First-principles data

## Si2GeSn (Fmm2, No. 42)
DFT-PBEsol results
shear modulus (Hill average): 32.49 GPa
Young's modulus (Hill average): 83.48 GPa
Poisson's ratio (Hill average): 0.285
Vickers hardness (empirical estimate): 4.906 GPa
longitudinal speed of sound in a polycrystal: 5.148 km/s
transverse speed of sound in a polycrystal: 2.825 km/s

## MoHfC (P3m1, No. 156)
PET-OMat-S (machine-learned potential) results
shear modulus (Hill average): 82.67 GPa
Young's modulus (Hill average): 217.7 GPa
elastic constant C11: 360.7 GPa
elastic constant C12: 106.4 GPa
elastic constant C13: 124.4 GPa
elastic constant C33: 348.5 GPa